| Formula | Space group | System | Method | Remark | ΔHf [eV atom⁻¹] |
|---|---|---|---|---|---|
| WV3As4 | P-3m1, #164 | - | PBEsol | - | -0.38 |
| Si2GeO6 | C2 | - | r²SCAN | - | -2.62 |
| BiTeF | P63mc, #186 | - | r2SCAN+D3(BJ) | - | -1.21 |
| ScPb2BiO6 | P4/mmm | - | MACE-MPA-0+D3(BJ) (machine-learned potential) | - | -1.79 |
| cubic rubidium triiodoplumbate | - | - | PBEsol | - | -1.10 |
| WReS2Se2 | - | nanosheet | PBEsol | - | -0.47 |
| MnPTe3 | C2/m | - | PBE | doubtful: it includes the strain energy of another functional's geometry | -0.01 |
| KBiHf2O6 | P4/mmm | - | PBEsol | - | -2.68 |
| ordered Cd0.5Zn0.5Al2O4 | F-43m, #216 | - | PBE | doubtful: it includes the strain energy of another functional's geometry | -2.46 |
| PbCdTe2 | P-6m2 | - | SCAN | doubtful: it includes the strain energy of another functional's geometry | -0.22 |
| HfZr2Ta2N5 | R-3m, #166 | - | PET-MAD-S 1.6 (machine-learned potential) | - | -1.58 |
| PbNaO2 | P4/mmm, #123 | - | SevenNet-0 (machine-learned potential) | - | -1.18 |
| Nb3Si3C5 | Cm, #8 | - | PET-OMat-S (machine-learned potential) | - | 0.14 |
| KMnO2 | I-42d, #122 | - | LDA | doubtful: it includes the strain energy of another functional's geometry | -1.83 |
| SnPtS2Se2 | P2/m | - | LDA | doubtful: it includes the strain energy of another functional's geometry | -0.47 |
| ordered Ta0.25Nb0.75N | C2/m, #12 | - | PET-OMat-S (machine-learned potential) | - | -0.96 |